Calculated properties

According to Boltzmann equation in r2SCAN+U, orthorhombic iron oxyfluoride (Pmn2_1) (temperature: 300, grain: 50) (remark: without scattering by spins) has an average lattice thermal conductivity at 300 K from the Boltzmann transport equation with r2SCAN+U of 7.38 W/(m·K), a lowest directional κ_L at 300 K (r2SCAN+U, phonon BTE) of 5.63 W/(m·K), a ratio of maximum to minimum directional lattice thermal conductivity at 300 K from the Boltzmann transport equation with r2SCAN+U of 1.71 and an average κ_lat (r2SCAN+U, 300 K, grain size 50 nm) of 5.3 W/(m·K). At the Boltzmann equation in r2SCAN+U level, monoclinic NiHfSi2O7 (C2) (temperature: 300) (remark: without scattering by spins) shows an average lattice thermal conductivity at 300 K from the Boltzmann transport equation with r2SCAN+U of 3.63 W/(m·K), a smallest principal value of the r2SCAN+U lattice thermal conductivity tensor at 300 K of 3.20 W/(m·K) and a ratio of maximum to minimum directional lattice thermal conductivity at 300 K from the Boltzmann transport equation with r2SCAN+U of 1.19. At the Boltzmann equation in r2SCAN+U level, NaCuO2 (C2/m) (temperature: 300) shows an average lattice thermal conductivity at 300 K from the Boltzmann transport equation with r2SCAN+U of 18.97 W/(m·K), a smallest principal value of the r2SCAN+U lattice thermal conductivity tensor at 300 K of 5.63 W/(m·K), a maximum-to-minimum directional phonon thermal conductivity ratio at 300 K from r²SCAN+U of 7.3, a mode-averaged phonon linewidth normalized by frequency at 300 K in r2SCAN with a Hubbard U correction of 1.8 % and a relative contribution of phonon coherences to the lattice thermal conductivity at 300 K (BTE, r2SCAN+U) of 1.17 %. According to Boltzmann equation in r2SCAN+U, orthorhombic AlWO4 (Pmn2_1) (temperature: 300) has an average lattice thermal conductivity at 300 K from the Boltzmann transport equation with r2SCAN+U of 13.95 W/(m·K), a smallest principal value of the r2SCAN+U lattice thermal conductivity tensor at 300 K of 7.87 W/(m·K), a maximum-to-minimum directional phonon thermal conductivity ratio at 300 K from r²SCAN+U of 3.2, a mode-averaged phonon linewidth normalized by frequency at 300 K in r2SCAN with a Hubbard U correction of 1.4 % and a relative contribution of phonon coherences to the lattice thermal conductivity at 300 K (BTE, r2SCAN+U) of 2.96 %. According to Boltzmann equation in r2SCAN+U, monoclinic PbCu2O2 (C2/c) (temperature: 300) has an average lattice thermal conductivity at 300 K from the Boltzmann transport equation with r2SCAN+U of 2.77 W/(m·K), a lowest directional κ_L at 300 K (r2SCAN+U, phonon BTE) of 2.47 W/(m·K), a ratio of maximum to minimum directional lattice thermal conductivity at 300 K from the Boltzmann transport equation with r2SCAN+U of 1.34, a mean relative phonon linewidth at 300 K (BTE, r2SCAN+U) of 2.19 % and a relative contribution of phonon coherences to the lattice thermal conductivity at 300 K (BTE, r2SCAN+U) of 5.93 %. According to Boltzmann equation in r2SCAN+U, tetragonal NbVO5 (P4/n) (temperature: 300) has an average lattice thermal conductivity at 300 K from the Boltzmann transport equation with r2SCAN+U of 4.67 W/(m·K), a smallest principal value of the r2SCAN+U lattice thermal conductivity tensor at 300 K of 3.07 W/(m·K), a maximum-to-minimum directional phonon thermal conductivity ratio at 300 K from r²SCAN+U of 1.8, a mode-averaged phonon linewidth normalized by frequency at 300 K in r2SCAN with a Hubbard U correction of 2.6 % and a relative contribution of phonon coherences to the lattice thermal conductivity at 300 K (BTE, r2SCAN+U) of 8.38 %. At the Boltzmann equation in r2SCAN+U level, BaCu2O4 (Fmmm) (temperature: 300) shows an average lattice thermal conductivity at 300 K from the Boltzmann transport equation with r2SCAN+U of 13.99 W/(m·K), a smallest principal value of the r2SCAN+U lattice thermal conductivity tensor at 300 K of 4.05 W/(m·K), a maximum-to-minimum directional phonon thermal conductivity ratio at 300 K from r²SCAN+U of 7.9, a mode-averaged phonon linewidth normalized by frequency at 300 K in r2SCAN with a Hubbard U correction of 1.4 % and a relative contribution of phonon coherences to the lattice thermal conductivity at 300 K (BTE, r2SCAN+U) of 2.08 %. According to Boltzmann equation in r2SCAN+U, monoclinic Na2AgCu3O6 (C2/m) (temperature: 300) has an average lattice thermal conductivity at 300 K from the Boltzmann transport equation with r2SCAN+U of 10.05 W/(m·K), a smallest principal value of the r2SCAN+U lattice thermal conductivity tensor at 300 K of 2.38 W/(m·K), a maximum-to-minimum directional phonon thermal conductivity ratio at 300 K from r²SCAN+U of 10.6, a mode-averaged phonon linewidth normalized by frequency at 300 K in r2SCAN with a Hubbard U correction of 2.3 % and a relative contribution of phonon coherences to the lattice thermal conductivity at 300 K (BTE, r2SCAN+U) of 4.00 %. According to Boltzmann equation in r2SCAN+U, tetragonal MgNiO2 (P4/mmm) (temperature: 300, grain: 20) (remark: without scattering by spins) has an average lattice thermal conductivity at 300 K from the Boltzmann transport equation with r2SCAN+U of 45.38 W/(m·K), a lowest directional κ_L at 300 K (r2SCAN+U, phonon BTE) of 42.57 W/(m·K), a ratio of maximum to minimum directional lattice thermal conductivity at 300 K from the Boltzmann transport equation with r2SCAN+U of 1.10 and an average κ_lat (r2SCAN+U, 300 K, grain size 20 nm) of 11.4 W/(m·K). According to Boltzmann equation in r2SCAN+U, trigonal KCoPt2O6 (P-31m) (temperature: 300) has an average lattice thermal conductivity at 300 K from the Boltzmann transport equation with r2SCAN+U of 20.86 W/(m·K), a smallest principal value of the r2SCAN+U lattice thermal conductivity tensor at 300 K of 1.24 W/(m·K), a maximum-to-minimum directional phonon thermal conductivity ratio at 300 K from r²SCAN+U of 24.6, a mode-averaged phonon linewidth normalized by frequency at 300 K in r2SCAN with a Hubbard U correction of 0.7 % and a relative contribution of phonon coherences to the lattice thermal conductivity at 300 K (BTE, r2SCAN+U) of 1.00 %. According to Boltzmann equation in r2SCAN+U, monoclinic vanadium(IV) oxide sulfate (C2) (temperature: 300) (remark: without scattering by spins) has an average lattice thermal conductivity at 300 K from the Boltzmann transport equation with r2SCAN+U of 6.34 W/(m·K). At the Boltzmann equation in r2SCAN+U level, monoclinic Na2CuAuO4 (P2/m) (temperature: 300) shows an average lattice thermal conductivity at 300 K from the Boltzmann transport equation with r2SCAN+U of 12.45 W/(m·K), a smallest principal value of the r2SCAN+U lattice thermal conductivity tensor at 300 K of 3.16 W/(m·K), a maximum-to-minimum directional phonon thermal conductivity ratio at 300 K from r²SCAN+U of 8.9, a mode-averaged phonon linewidth normalized by frequency at 300 K in r2SCAN with a Hubbard U correction of 2.6 % and a relative contribution of phonon coherences to the lattice thermal conductivity at 300 K (BTE, r2SCAN+U) of 2.81 %. At the Boltzmann equation in r2SCAN+U level, cubic Cs2Ni2(SeO4)3 (P2_13) (temperature: 300) (remark: without scattering by spins) shows an average lattice thermal conductivity at 300 K from the Boltzmann transport equation with r2SCAN+U of 1.16 W/(m·K), a lowest directional κ_L at 300 K (r2SCAN+U, phonon BTE) of 1.16 W/(m·K) and a ratio of maximum to minimum directional lattice thermal conductivity at 300 K from the Boltzmann transport equation with r2SCAN+U of 1.00. At the Boltzmann equation in r2SCAN+U level, trigonal Tl2V3O7 (P31c) (temperature: 300) (remark: without scattering by spins) shows an average lattice thermal conductivity at 300 K from the Boltzmann transport equation with r2SCAN+U of 0.65 W/(m·K), a lowest directional κ_L at 300 K (r2SCAN+U, phonon BTE) of 0.35 W/(m·K) and a ratio of maximum to minimum directional lattice thermal conductivity at 300 K from the Boltzmann transport equation with r2SCAN+U of 3.57. At the Boltzmann equation in r2SCAN+U level, triclinic NiGe2SiO7 (P1) (temperature: 300) (remark: without scattering by spins) shows an average lattice thermal conductivity at 300 K from the Boltzmann transport equation with r2SCAN+U of 11.12 W/(m·K), a smallest principal value of the r2SCAN+U lattice thermal conductivity tensor at 300 K of 10 W/(m·K) and a ratio of maximum to minimum directional lattice thermal conductivity at 300 K from the Boltzmann transport equation with r2SCAN+U of 1.25. At the Boltzmann equation in r2SCAN+U level, rhombohedral CuBe3AlO5 (R3m) (temperature: 300, grain: 20) shows an average lattice thermal conductivity at 300 K from the Boltzmann transport equation with r2SCAN+U of 87.55 W/(m·K), a lowest directional κ_L at 300 K (r2SCAN+U, phonon BTE) of 34.07 W/(m·K), a ratio of maximum to minimum directional lattice thermal conductivity at 300 K from the Boltzmann transport equation with r2SCAN+U of 3.35, a mean relative phonon linewidth at 300 K (BTE, r2SCAN+U) of 0.56 %, a relative contribution of phonon coherences to the lattice thermal conductivity at 300 K (BTE, r2SCAN+U) of 0.21 % and an average κ_lat (r2SCAN+U, 300 K, grain size 20 nm) of 23.0 W/(m·K). According to Boltzmann equation in r2SCAN+U, tetragonal molybdenum(VI) oxide (I4/m) (temperature: 300) has an average lattice thermal conductivity at 300 K from the Boltzmann transport equation with r2SCAN+U of 4.74 W/(m·K), a smallest principal value of the r2SCAN+U lattice thermal conductivity tensor at 300 K of 2.71 W/(m·K), a maximum-to-minimum directional phonon thermal conductivity ratio at 300 K from r²SCAN+U of 3.2, a mode-averaged phonon linewidth normalized by frequency at 300 K in r2SCAN with a Hubbard U correction of 2.0 % and a relative contribution of phonon coherences to the lattice thermal conductivity at 300 K (BTE, r2SCAN+U) of 6.54 %. According to Boltzmann equation in r2SCAN+U, MgTi(BO3)2 (R-3) (temperature: 300) has an average lattice thermal conductivity at 300 K from the Boltzmann transport equation with r2SCAN+U of 13.65 W/(m·K), a lowest directional κ_L at 300 K (r2SCAN+U, phonon BTE) of 10.20 W/(m·K), a ratio of maximum to minimum directional lattice thermal conductivity at 300 K from the Boltzmann transport equation with r2SCAN+U of 1.51, a mean relative phonon linewidth at 300 K (BTE, r2SCAN+U) of 0.95 % and a relative contribution of phonon coherences to the lattice thermal conductivity at 300 K (BTE, r2SCAN+U) of 2.47 %. According to Boltzmann equation in r2SCAN+U, tetragonal PbV4O9 (P4/n) (temperature: 300) (remark: without scattering by spins) has an average lattice thermal conductivity at 300 K from the Boltzmann transport equation with r2SCAN+U of 4.13 W/(m·K), a smallest principal value of the r2SCAN+U lattice thermal conductivity tensor at 300 K of 2.20 W/(m·K) and a maximum-to-minimum directional phonon thermal conductivity ratio at 300 K from r²SCAN+U of 2.3. At the Boltzmann equation in r2SCAN+U level, orthorhombic CsCuO (Cmcm) (temperature: 300) shows an average lattice thermal conductivity at 300 K from the Boltzmann transport equation with r2SCAN+U of 1.38 W/(m·K), a lowest directional κ_L at 300 K (r2SCAN+U, phonon BTE) of 0.79 W/(m·K), a ratio of maximum to minimum directional lattice thermal conductivity at 300 K from the Boltzmann transport equation with r2SCAN+U of 2.80, a mean relative phonon linewidth at 300 K (BTE, r2SCAN+U) of 5.65 % and a relative contribution of phonon coherences to the lattice thermal conductivity at 300 K (BTE, r2SCAN+U) of 8.06 %. According to Boltzmann equation in r2SCAN+U, monoclinic Ni11O18 (C2/m) (temperature: 300) (remark: without scattering by spins) has an average lattice thermal conductivity at 300 K from the Boltzmann transport equation with r2SCAN+U of 29.13 W/(m·K). According to Boltzmann equation in r2SCAN+U, monoclinic Li2VO2Cl (C2/m) (temperature: 300) (remark: without scattering by spins) has an average lattice thermal conductivity at 300 K from the Boltzmann transport equation with r2SCAN+U of 4.33 W/(m·K), a smallest principal value of the r2SCAN+U lattice thermal conductivity tensor at 300 K of 3.00 W/(m·K) and a maximum-to-minimum directional phonon thermal conductivity ratio at 300 K from r²SCAN+U of 1.7. At the Boltzmann equation in r2SCAN+U level, BeWO4 (I41/amd) (temperature: 300, grain: 20) shows an average lattice thermal conductivity at 300 K from the Boltzmann transport equation with r2SCAN+U of 22.86 W/(m·K), a lowest directional κ_L at 300 K (r2SCAN+U, phonon BTE) of 20.18 W/(m·K), a ratio of maximum to minimum directional lattice thermal conductivity at 300 K from the Boltzmann transport equation with r2SCAN+U of 1.20, a mean relative phonon linewidth at 300 K (BTE, r2SCAN+U) of 1.20 %, a relative contribution of phonon coherences to the lattice thermal conductivity at 300 K (BTE, r2SCAN+U) of 2.00 % and an average κ_lat (r2SCAN+U, 300 K, grain size 20 nm) of 6.8 W/(m·K). At the Boltzmann equation in r2SCAN+U level, monoclinic ZnFeOF3 (P2_1/m) (temperature: 300) (remark: without scattering by spins) shows an average lattice thermal conductivity at 300 K from the Boltzmann transport equation with r2SCAN+U of 3.16 W/(m·K), a smallest principal value of the r2SCAN+U lattice thermal conductivity tensor at 300 K of 1.97 W/(m·K) and a maximum-to-minimum directional phonon thermal conductivity ratio at 300 K from r²SCAN+U of 2.7.